Calculated properties

DFT-LDA gives tetragonal Fe2PCl (P4mm) a density of states within about 0.2 eV of the Fermi energy of 0.732 states/eV per atom, a Fermi-surface average of v_F of 2.324 10⁵ m/s, a spin polarisation in the vicinity of the Fermi level of -27.49 % and a maximum atom-resolved spin moment of 2.009 μ_B.
WC predicts that orthorhombic Fe2Ni (Cmme) has a density of states within about 0.2 eV of the Fermi energy of 1.074 states/eV per atom, a spin polarisation in the vicinity of the Fermi level of 3.49 % and a maximum atom-resolved spin moment of 2.329 μ_B.
DFT (PBE) predicts that trigonal CoSnN2 (P3m1) has a density of states within about 0.2 eV of the Fermi energy of 0.442 states/eV per atom, a Fermi-surface average of v_F of 3.464 10⁵ m/s, a spin polarisation in the vicinity of the Fermi level of -14.76 % and a maximum atom-resolved spin moment of 1.542 μ_B.
r2SCAN+D3(BJ) gives trigonal HfZrSe3Te (P3m1) a density of states within about 0.2 eV of the Fermi energy of 0.133 states/eV per atom.
r2SCAN+rVV10 predicts that rhombohedral CuSbTe2 (R3m) has a density of states within about 0.2 eV of the Fermi energy of 0.320 states/eV per atom and a Fermi-surface average of v_F of 3.742 10⁵ m/s.
GFN1-xTB (tight binding) predicts that monoclinic TaSi3C4 (Pm) (at p = 3 GPa) has a density of states within about 0.2 eV of the Fermi energy of 0.352 states/eV per atom.
DFT-LDA predicts that hexagonal MoReSe4 (P-6m2) (at the lattice parameters of MoReS4) has a density of states within about 0.2 eV of the Fermi energy of 0.453 states/eV per atom.
DFT (PBEsol) gives tetragonal Ca2CdNiO6 (P4/mmm) (at the lattice parameters of Ca2CuNiO6) a density of states within about 0.2 eV of the Fermi energy of 0.754 states/eV per atom and a spin polarisation in the vicinity of the Fermi level of -48.77 %.
r2SCAN+rVV10 predicts that hexagonal SnSbF (P-6m2) (at p = 8 GPa) has a density of states within about 0.2 eV of the Fermi energy of 0.388 states/eV per atom and a Fermi-surface average of v_F of 8.125 10⁵ m/s.
DFT (PBE) gives PtNi3GeSi3 (Pm) a density of states within about 0.2 eV of the Fermi energy of 0.306 states/eV per atom.
DFT-LDA predicts that B2 TiCo (ε_[111] = -0.75%, uniaxial) (remark: doubtful) has a density of states within about 0.2 eV of the Fermi energy of 1.297 states/eV per atom, a Fermi-surface average of v_F of 3.391 10⁵ m/s, a strain energy of 0.356 meV atom⁻¹ and a uniaxial tensile stress (negative in compression) of -1.296 GPa.
DFT-LDA gives monoclinic Co3Ni3GeSi2 (Pm) (at the lattice parameters of Pd3Ni3GeSi2) a density of states within about 0.2 eV of the Fermi energy of 1.088 states/eV per atom, a spin polarisation in the vicinity of the Fermi level of -55.28 % and a maximum atom-resolved spin moment of 0.941 μ_B.
DFT (PBE) predicts that WO2 (P42/mnm) (on the lattice of GeO2) has a density of states within about 0.2 eV of the Fermi energy of 0.515 states/eV per atom.
LDA (VWN) gives tetragonal Zr4HfC2N3 (I4/mmm) a density of states within about 0.2 eV of the Fermi energy of 0.268 states/eV per atom.
r2SCAN meta-GGA predicts that NbP (P-6m2) has a density of states within about 0.2 eV of the Fermi energy of 0.218 states/eV per atom and a Fermi-surface average of v_F of 3.481 10⁵ m/s.
DFT (PBE) gives tetragonal Co2NiSi6 (I4/mmm) (ε_[100] = +1%, uniaxial) a density of states within about 0.2 eV of the Fermi energy of 0.254 states/eV per atom, a strain energy of 0.926 meV atom⁻¹ and a uniaxial tensile stress (negative in compression) of 2.077 GPa.
DFT (PBE) gives trigonal HfTiTaN3 (P3m1) a density of states within about 0.2 eV of the Fermi energy of 0.367 states/eV per atom.
rev-vdW-DF2 predicts that SnCd3Se2Te2 (P4mm) (-0.8% uniaxial strain along [110]) has a density of states within about 0.2 eV of the Fermi energy of 0.270 states/eV per atom, a strain energy of 0.539 meV atom⁻¹ and a uniaxial tensile stress (negative in compression) of -0.713 GPa.
DFT (PBEsol) predicts that trigonal Ge7C (P3m1) (+1.6% equibiaxial strain in (0001)) (remark: doubtful: the k-mesh, or the interpolation on it, may be too coarse) has a density of states within about 0.2 eV of the Fermi energy of 0.113 states/eV per atom.
MS2 predicts that hexagonal Ba2Hf2Se3Te3 (P-6m2) (at p = 1 GPa) has a density of states within about 0.2 eV of the Fermi energy of 0.260 states/eV per atom.
DFT (PBEsol) predicts that trigonal CdMnTe2 (P-3m1) has a density of states within about 0.2 eV of the Fermi energy of 0.429 states/eV per atom, a Fermi-surface average of v_F of 3.823 10⁵ m/s, a spin polarisation in the vicinity of the Fermi level of -7.66 % and a maximum atom-resolved spin moment of 4.092 μ_B.
revTPSS predicts that cubic Nb6CoCu (Pm-3) (ε_[001] = +0.8%, uniaxial) has a density of states within about 0.2 eV of the Fermi energy of 0.964 states/eV per atom.
DFT (PBE) gives monoclinic Sc2TaVAl2As2 (Pm) a density of states within about 0.2 eV of the Fermi energy of 0.364 states/eV per atom.
DFT-LDA gives NiSi (Pnma) (on the lattice of PdSi) a density of states within about 0.2 eV of the Fermi energy of 0.376 states/eV per atom.